First-principles data

## CdO (P63/mmc), (10-11) surface, 8.2 Å film
r²SCAN+D4+SOC results
EA: 5.32 eV

## Ga8PAs7 (Fmm2), neutral P-on-As antisite (site 1 of 3), 32-atom cell, from the pure elements
r²SCAN results
formation enthalpy: -0.09 eV

## Ni3Nb (P63/mmc)
GGA-PBEsol results
DOS within ~0.2 eV of E_F: 0.563 states/eV per atom

## Hg2Zn3S5 (Imm2), (100) surface, 7.8 Å film
r²SCAN results
ionization potential: 6.17 eV

## BaHg2 (Imma), Au substituting for Hg, 1 in 16
r²SCAN results
DOS within ~0.4 eV of E_F: 0.700 states/eV per atom

## Ni3Pt (I4/mmm), (100)-oriented surface, 3.6 Å film
optB88-vdW results
magnetic moment: 0.65 Bohr magnetons per atom

## CaB2NbO6 (R-3)
rev-vdW-DF2 results
DOS within ~0.4 eV of E_F: 0.686 states/eV per atom

## Sc2SbS (R-3m), (11-20) surface, 9.5 Å film
LDA results
remark: doubtful: it includes the strain energy of another functional's geometry
surface energy σ: 1.15 J m-2